Computed values

formula; system; theory; remark; result
Rh self-diffusion along the Σ3 (111)[1-10] symmetric tilt grain boundary in fcc Rh; -; PBEsol; the same calculation in r2SCAN missed its lab check; "migration activation energy of Rh monovacancies along [1-10] 1.76 eV; migration activation energy of Rh monovacancies along [11-2] 1.76 eV; Em^SIA along [1-10] for Rh 0.34 eV; Em^SIA along [11-2] for Rh 0.34 eV"
Rh self-diffusion along the coincidence interface of Rh(111) with Al-terminated α-Al2O3(0001); matched at 3:1 surface cells, rotated by 30°, Al2O3 strained by -2.2% and -2.2%; PBEsol; "the same calculation in r2SCAN missed its lab check; an idealized interface; the cell's two interfaces act on each other across the thin layer"; "migration activation energy of Rh monovacancies along [-101] 1.67 eV; migration activation energy of Rh monovacancies along [1-21] 1.67 eV; Em^SIA along [-101] for Rh 1.70 eV; Em^SIA along [1-21] for Rh 1.70 eV"